First-principles data

am-InGaZnO₄, O atom (bonded to 3 In and 1 Ga; to 3 In without the defect; 2.74 Å from the defect) at interstitial H (charge -1; as H on metal; nearest metals Ga at 1.8 Å, In at 1.9 Å, Ga at 2.7 Å, Zn at 3.0 Å and In at 3.1 Å)
functional: LAK on r²SCAN geometries
remark: such values missed their lab check; a learned potential made the glass; usually not the lowest form at this charge; the sign means little, as η is near 1
oxygen-17 quadrupolar coupling C_Q: 3.27 MHz

amorphous indium zinc oxide with an atomic In:Zn ratio of 2:1, O atom (bonded to 4 In; 3.07 Å from the defect) at an O vacancy holding two H (charge 0; as two H on metals; the missing O was bonded to 4 In; nearest metals In at 2.1 Å, In at 2.2 Å, In at 2.7 Å, In at 3.0 Å and In at 3.5 Å)
functional: DFT (r2SCAN)
remark: such values missed their lab check; a learned potential made the glass; the structure isn't a minimum in HSE06
oxygen-17 quadrupolar coupling C_Q: -2.31 MHz
EFG tensor asymmetry: 0.72

In-Ga-Zn oxide (amorphous, 1:2:1 metal atomic ratio), O atom (bonded to 3 Ga; 3.39 Å from the defect) at interstitial H (charge -1; as H on metal; nearest metals In at 1.8 Å, In at 2.6 Å, In at 3.2 Å, In at 3.4 Å and Ga at 3.4 Å)
functional: HSE06 on r²SCAN geometries
remark: such values missed their lab check; a learned potential made the glass; usually not the lowest form at this charge
oxygen-17 quadrupolar coupling C_Q: 6.09 MHz

am-Ga₂O₃, O atom (bonded to 4 Ga; to 3 Ga without the defect; 3.82 Å from the defect) at interstitial H (charge -1; as a hydroxyl; nearest metals Ga at 2.4 Å, Ga at 2.4 Å, Ga at 2.5 Å, Ga at 2.8 Å and Ga at 3.2 Å)
functional: HSE06 on r²SCAN geometries
remark: such values missed their lab check; a learned potential made the glass; metals trap two of the electrons, and in HSE06 such forms are almost never as stable as charge +1; includes a lasting rearrangement of the glass
oxygen-17 quadrupolar coupling C_Q: 2.73 MHz